First-principles data

When the initial uptake of bis(ethylcyclopentadienyl)ruthenium after the inhibitor chlorotrimethylsilane (100 Pa; a full layer wherever it stays) on clean Ru(0001) vs. SiOCH modelled as methylated a-SiO2 with 2.8 Si-CH3/nm² and 1.4 OH/nm² (precursor at 10 Pa) is calculated with transition-state theory on r2SCAN+rVV10 (no better than guessing on published processes) (remark: this method missed its lab check on sticking probabilities; first steps on ideal surfaces, not a film's selectivity; one patch of a glass that a learned potential made; the limits are for a further step that takes 1 s or no time; the slab may have a lower form; this approach missed its lab check on selectivity; uptake on Ru(0001) may be too high; uptake on SiOCH may be too high), the lower limit of log10 of the uptake-rate ratio Ru(0001)/SiOCH at 150 °C is 18.8 and the log10(uptake rate on Ru(0001) / uptake rate on SiOCH) at 150 °C, upper limit is 22.8.